(110) ZrWO₄ surface (I4₁/amd, tetragonal), 3.5-Å-thick slab | PBEsol | electronic density of states near the Fermi level (within about 0.2 eV) 0.620 states/eV per atom
YIr2GaSi (P4/nmm) | r²SCAN | electronic density of states near the Fermi level (within about 0.2 eV) 0.542 states/eV per atom
(10-10) HfMoAs surface (P-62m, hexagonal), 6.1-Å-thick slab | PBEsol | electronic density of states near the Fermi level (within about 0.2 eV) 0.729 states/eV per atom
ZrCd (P4/nmm, tetragonal) | HISS | electronic density of states near the Fermi level (within about 0.2 eV) 0.584 states/eV per atom | Fermi velocity averaged over the Fermi surface 4.704 10⁵ m/s
CaNbB4 (P6/mmm), (11-20) surface, 6.2 Å film | PBEsol | electronic density of states near the Fermi level (within about 0.2 eV) 0.556 states/eV per atom
YRh2Sn (I4/mmm), (100) surface, 4.5 Å film | PBEsol | electronic density of states near the Fermi level (within about 0.2 eV) 0.493 states/eV per atom
Ru₅Co (R32, rhombohedral) | PBEsol | electronic density of states near the Fermi level (within about 0.2 eV) 0.973 states/eV per atom
(010) TiSiGe surface (Fdd2, orthorhombic), 4.3-Å-thick slab | r²SCAN | electronic density of states near the Fermi level (within about 0.2 eV) 0.674 states/eV per atom
ScAsTe (P4/nmm, tetragonal) | v2-sregTM | electronic density of states near the Fermi level (within about 0.2 eV) 0.341 states/eV per atom
WMoCr, (100) film, about 9 Å thick (on the ordered crystal's own axes) | PBEsol | electronic density of states near the Fermi level (within about 0.2 eV) 0.954 states/eV per atom
(010) TaV₅C₆ surface (C2/m, monoclinic), 8.9-Å-thick slab | HSEsol | electronic density of states near the Fermi level (within about 0.2 eV) 0.293 states/eV per atom
(101) CuSn₄ surface (P4/nbm, tetragonal), 6.4-Å-thick slab | r2SCAN+SOC | electronic density of states near the Fermi level (within about 0.2 eV) 0.420 states/eV per atom